DFT results

Formula; Case; Method; Remark; Result
amorphous InZnO_x (In/Zn = 1/3); "O atom (bonded to 1 In and 3 Zn; 3.47 Å from the defect) at an O vacancy holding one H (charge +1; as H on metal; the missing O was bonded to 1 In and 3 Zn; nearest metals Zn at 1.9 Å, Zn at 1.9 Å, Zn at 2.5 Å, In at 2.7 Å and In at 3.3 Å)"; DFT (r2SCAN); "not checked against measurements; a learned potential made the glass; the structure isn't a minimum in HSE06; without the cell's charged background, about 0.2 eV higher per unit of positive charge; with the core hole its sign may differ"; "initial-state O 1s core-level shift (CLS) from the mean O binding energy in the defect-free film -0.15 eV; change in the atom's initial-state O 1s binding energy on introducing the defect -0.06 eV"
amorphous multicomponent oxide with In, Ga and Zn cations in a mole ratio of 1:3:6; "O atom (bonded to 4 Zn; 3.04 Å from the defect) at interstitial H (charge +1; as a hydroxyl; nearest metals Zn at 2.5 Å, In at 2.5 Å, Zn at 2.8 Å, In at 2.8 Å and Zn at 2.8 Å)"; DFT (r2SCAN); "not checked against measurements; a learned potential made the glass; without the cell's charged background, about 0.2 eV higher per unit of positive charge; with the core hole its sign may differ"; "initial-state O 1s core-level shift (CLS) from the mean O binding energy in the defect-free film 0.33 eV; change in the atom's initial-state O 1s binding energy on introducing the defect 0.31 eV"
amorphous InGaZnO4 (cooled at 270 K/ps); "O atom (bonded to 3 In and 2 Ga; to 3 In and 1 Ga without the defect; 2.82 Å from the defect) at an O vacancy (charge +2; the missing O was bonded to 3 In and 1 Ga; nearest metals In at 2.2 Å, In at 2.3 Å, Ga at 2.3 Å, In at 2.7 Å and In at 3.4 Å)"; DFT (r2SCAN); "not checked against measurements; a learned potential made the glass; the structure isn't a minimum in HSE06; without the cell's charged background, about 0.2 eV higher per unit of positive charge; with the core hole its sign may differ"; "initial-state O 1s core-level shift (CLS) from the mean O binding energy in the defect-free film 0.58 eV; change in the atom's initial-state O 1s binding energy on introducing the defect 0.14 eV"
amorphous multicomponent oxide with In, Ga and Zn cations in a mole ratio of 2:2:1; "O atom (bonded to 3 Ga; 2.12 Å from the defect) at interstitial H (charge +1; as a hydroxyl; nearest metals Ga at 2.4 Å, In at 2.5 Å, Ga at 2.5 Å, Zn at 2.6 Å and Ga at 2.9 Å)"; DFT (r2SCAN); "not checked against measurements; a learned potential made the glass; without the cell's charged background, about 0.2 eV higher per unit of positive charge; with the core hole its sign may differ"; "initial-state O 1s core-level shift (CLS) from the mean O binding energy in the defect-free film 0.87 eV; change in the atom's initial-state O 1s binding energy on introducing the defect 0.22 eV"
amorphous multicomponent oxide with In, Ga and Zn cations in a mole ratio of 5:1:3; "O atom (bonded to 3 In and 1 Zn; 2.64 Å from the defect) (the lower in shift of 2 such) at an O vacancy holding one H (charge +1; as H on metal; the missing O was bonded to 3 In and 1 Ga; nearest metals Ga at 1.8 Å, In at 2.2 Å, In at 2.3 Å, In at 2.3 Å and In at 3.4 Å)"; DFT (r2SCAN); "not checked against measurements; a learned potential made the glass; without the cell's charged background, about 0.2 eV higher per unit of positive charge; with the core hole its sign may differ"; "initial-state O 1s core-level shift (CLS) from the mean O binding energy in the defect-free film 0.11 eV; change in the atom's initial-state O 1s binding energy on introducing the defect 0.30 eV"
amorphous InZnO_x (In/Zn = 1/1); "O atom (bonded to 1 In and 2 Zn; to 1 In and 3 Zn without the defect; 2.70 Å from the defect) at interstitial H (charge +1; as a hydroxyl; nearest metals Zn at 2.5 Å, Zn at 2.6 Å, Zn at 2.6 Å, Zn at 2.7 Å and Zn at 2.7 Å)"; DFT (r2SCAN); "not checked against measurements; a learned potential made the glass; the structure isn't a minimum in HSE06; includes a lasting rearrangement of the glass; without the cell's charged background, about 0.2 eV higher per unit of positive charge; with the core hole its sign may differ"; "initial-state O 1s core-level shift (CLS) from the mean O binding energy in the defect-free film -0.10 eV; change in the atom's initial-state O 1s binding energy on introducing the defect -0.17 eV"
amorphous multicomponent oxide with In, Ga and Zn cations in a mole ratio of 4:1:1; "O atom (bonded to 2 In and 1 Ga; 2.73 Å from the defect) at an O vacancy holding one H (charge -1; as H on metal; the missing O was bonded to 2 In and 1 Ga; nearest metals In at 1.7 Å, In at 1.8 Å, In at 2.1 Å, In at 3.0 Å and In at 3.6 Å)"; DFT (r2SCAN); "not checked against measurements; a learned potential made the glass; it may ionize in a larger cell; metals trap two of the electrons, and in HSE06 such forms are almost never as stable as charge +1; without the cell's charged background, about 0.2 eV higher per unit of positive charge; with the core hole its sign may differ"; "initial-state O 1s core-level shift (CLS) from the mean O binding energy in the defect-free film -0.09 eV; change in the atom's initial-state O 1s binding energy on introducing the defect 0.20 eV"
amorphous InGaO_x (In/Ga = 2/1); "O atom (bonded to 3 In and 1 Ga; 3.13 Å from the defect) at interstitial H (charge +1; as a hydroxyl; nearest metals In at 2.6 Å, In at 2.6 Å, In at 2.9 Å, In at 3.2 Å and Ga at 3.4 Å)"; DFT (r2SCAN); "not checked against measurements; a learned potential made the glass; without the cell's charged background, about 0.2 eV higher per unit of positive charge; with the core hole its sign may differ"; "initial-state O 1s core-level shift (CLS) from the mean O binding energy in the defect-free film -0.06 eV; change in the atom's initial-state O 1s binding energy on introducing the defect -0.05 eV"
amorphous multicomponent oxide with In, Ga and Zn cations in a mole ratio of 4:2:3; "O atom (bonded to 1 Ga and 3 Zn; 3.86 Å from the defect) at an O vacancy (charge +2; the missing O was bonded to 2 In, 1 Ga and 1 Zn; nearest metals Zn at 2.0 Å, In at 2.2 Å, Ga at 2.3 Å, In at 2.6 Å and Zn at 3.1 Å)"; DFT (r2SCAN); "not checked against measurements; a learned potential made the glass; without the cell's charged background, about 0.2 eV higher per unit of positive charge; with the core hole its sign may differ"; "initial-state O 1s core-level shift (CLS) from the mean O binding energy in the defect-free film -0.16 eV; change in the atom's initial-state O 1s binding energy on introducing the defect 0.08 eV"
amorphous In-Ga-Zn oxide (In:Ga:Zn = 3:1:2); "O atom (bonded to 2 In and 1 Ga; 2.81 Å from the defect) at an O vacancy (charge +2; the missing O was bonded to 1 In, 1 Ga and 2 Zn; nearest metals Zn at 2.6 Å, Zn at 2.9 Å, Ga at 3.1 Å, In at 3.1 Å and In at 3.4 Å)"; DFT (r2SCAN); "not checked against measurements; a learned potential made the glass; includes a lasting rearrangement of the glass; without the cell's charged background, about 0.2 eV higher per unit of positive charge; with the core hole its sign may differ"; "initial-state O 1s core-level shift (CLS) from the mean O binding energy in the defect-free film -0.30 eV; change in the atom's initial-state O 1s binding energy on introducing the defect 0.08 eV"
amorphous multicomponent oxide with In, Ga and Zn cations in a mole ratio of 10:1:1; "O atom (bonded to 3 In and 1 Ga; 3.21 Å from the defect) at interstitial H (charge +1; as a hydroxyl; nearest metals In at 2.6 Å, In at 2.7 Å, In at 2.7 Å, Ga at 2.9 Å and In at 3.0 Å)"; DFT (r2SCAN); "not checked against measurements; a learned potential made the glass; without the cell's charged background, about 0.2 eV higher per unit of positive charge; with the core hole its sign may differ"; "initial-state O 1s core-level shift (CLS) from the mean O binding energy in the defect-free film 0.76 eV; change in the atom's initial-state O 1s binding energy on introducing the defect 0.26 eV"
amorphous GaZnO_x (Ga/Zn = 1/5); O atom (neighbours Ga at 1.88 Å (which has 4 O), Zn at 2.01 Å (4 O), Zn at 2.06 Å (4 O), Zn at 2.17 Å (4 O)), defect-free, quenched sample 1; DFT (r2SCAN); "not checked against measurements; a learned potential made the glass"; initial-state O 1s core-level shift (CLS) from the mean O binding energy in the defect-free film 0.13 eV